O$_{6}$PbSrZr$_{2}$ (Cm) | DFT (PBEsol) (remark: doubtful) | hole mass (harmonic mean over directions): 1.546 m_e
AgCl$_{4}$In (C2/m) | PBE+D3(BJ) (remark: doubtful) | hole mass (harmonic mean over directions): 2.614 m_e
Ge$_{2}$SbScTe$_{5}$ (P3m1), ε$_{biax}$ = +1.2% in the (0001) plane | DFT-LDA (remark: doubtful: the gap is so narrow that the bands may be inverted) | hole mass (harmonic mean over directions): 0.070 m_e
α-Zn3P2 (P42/nmc), -1.6% biaxial strain in the (001) plane | DFT (PBE) | hole mass (harmonic mean over directions): 0.195 m_e | energy relative to the unstrained cell: 3.408 meV/atom | mean in-plane stress, positive in tension: -1.726 GPa
Ge3SnO8 (Immm) | GLLB-SC | hole mass (harmonic mean over directions): 1.686 m_e
GeO$_{2}$Pt (P4mm) | r2SCAN+rVV10 | hole mass (harmonic mean over directions): 1.210 m_e
ZrTi3O8 (C222), +0.8% biaxial strain in the (010) plane | GFN1-xTB (tight binding) (remark: doubtful) | hole mass (harmonic mean over directions): 3.276 m_e
Li4AgF5 (I4/mmm) | DFT (PBE) | hole mass (harmonic mean over directions): 0.995 m_e
AlBN$_{2}$ (P3m1), -1% [11$\bar{2}$0] uniaxial strain | DFT (PBEsol) | hole mass (harmonic mean over directions): 0.836 m_e | energy relative to the unstrained cell: 1.047 meV/atom | uniaxial stress, positive in tension: -3.612 GPa
GeO$_{4}$Zr (I$\bar{4}$m2) | DFT-LDA (remark: doubtful) | hole mass (harmonic mean over directions): 5.203 m_e
CdS$_{4}$Se$_{2}$Zn$_{5}$ (P3m1), +1.6% strain along the [1$\bar{1}$00] axis, no transverse cell relaxation | DFT (PBE) | hole mass (harmonic mean over directions): 0.339 m_e | energy relative to the unstrained cell: 1.429 meV/atom | uniaxial stress, positive in tension: 1.520 GPa
LaLuO$_{3}$ (R$\bar{3}$c) | DFT (PBEsol) | hole mass (harmonic mean over directions): 0.913 m_e
Ga$_{3}$InP$_{4}$ (P3m1) | DFT (PBEsol) | hole mass (harmonic mean over directions): 0.313 m_e
ScInN2 (Pmn21), +2.4% uniaxial strain along [001] | DFT (PBEsol) | hole mass (harmonic mean over directions): 1.016 m_e | energy relative to the unstrained cell: 2.005 meV/atom | uniaxial stress, positive in tension: 1.907 GPa
O$_{5}$TaV (Cm), +4.5% strain along the [100] axis, no transverse cell relaxation | DFT (PBE) | hole mass (harmonic mean over directions): 2.684 m_e
GeO$_{8}$Si$_{3}$ (P2/m) | GLLB-SC | hole mass (harmonic mean over directions): 1.472 m_e
HgZnS2 (P2), +2.4% uniaxial strain along [001] | r2SCAN meta-GGA | hole mass (harmonic mean over directions): 0.775 m_e
quartz-type GaO$_{4}$P, ε$_{biax}$ = +2.4% in the (0001) plane | DFT-LDA (remark: doubtful) | hole mass (harmonic mean over directions): 4.978 m_e
SrC2N2S2 (C2/c) | r2SCAN meta-GGA (remark: doubtful) | hole mass (harmonic mean over directions): 1.568 m_e
Ca$_{2}$MgO$_{5}$Zn$_{2}$ (R3m) | DFT (PBE) | hole mass (harmonic mean over directions): 0.982 m_e
ZrO2 (P42/nmc), at 2.5 GPa | r2SCAN meta-GGA (remark: doubtful) | hole mass (harmonic mean over directions): 1.528 m_e
CdZnSSe (P3m1), +1.2% uniaxial strain along [0001] | DFT-LDA | hole mass (harmonic mean over directions): 0.197 m_e | energy relative to the unstrained cell: 0.940 meV/atom | uniaxial stress, positive in tension: 1.150 GPa
MoO$_{12}$Te$_{3}$ (R$\bar{3}$), +1% biaxial strain in (0001), no Poisson relaxation | optB88-vdW (remark: doubtful) | hole mass (harmonic mean over directions): 2.243 m_e
HfN$_{8}$Si$_{5}$ (Pm) | GLLB-SC | hole mass (harmonic mean over directions): 1.373 m_e
BGaK$_{2}$O$_{4}$ (F$\bar{4}$3m) | r2SCAN meta-GGA (remark: doubtful) | hole mass (harmonic mean over directions): 2.083 m_e
In$_{2}$N$_{4}$ScY (R$\bar{3}$m), R$\bar{3}$m ordering, 33% unlike pairs | DFT-LDA | hole mass (harmonic mean over directions): 0.418 m_e
calcite CCaO$_{3}$ (R$\bar{3}$c), ε$_{biax}$ = -0.8% in the (0001) plane | r2SCAN+D4 | hole mass (harmonic mean over directions): 2.599 m_e | energy relative to the unstrained cell: 0.796 meV/atom | mean in-plane stress, positive in tension: -1.150 GPa
w-BN, +2.4% strain along the [1$\bar{1}$00] axis, no transverse cell relaxation | DFT (PBE) | hole mass (harmonic mean over directions): 0.695 m_e | energy relative to the unstrained cell: 9.388 meV/atom | uniaxial stress, positive in tension: 20.80 GPa
CdF$_{8}$Mg$_{3}$ (Cmmm), +4.5% [100] uniaxial strain | DFT (PBEsol) (remark: doubtful) | hole mass (harmonic mean over directions): 1.590 m_e
O$_{8}$SiSn$_{2}$Ti (P3m1), 3 GPa | DFT (PBEsol) | hole mass (harmonic mean over directions): 3.061 m_e
C$_{5}$Si$_{3}$Ti$_{2}$ (P3m1), 8 GPa | GLLB-SC | hole mass (harmonic mean over directions): 1.896 m_e
K3Ta2NbO9 (P4/mmm), +4.5% shear strain between [100] and [001] | DFT (PBEsol) (remark: doubtful) | hole mass (harmonic mean over directions): 1.515 m_e